* CdO4SnZn [P2/m]: mBJ calculated band-gap energy 2.54 eV
* AlCoInRh [F-43m]: MACE-MPA-0 (machine-learned potential) longitudinal sound velocity vl (polycrystalline) 5.260 km/s, polycrystalline transverse sound velocity 2.669 km/s, elastic-constant Debye temperature TD 364.4 K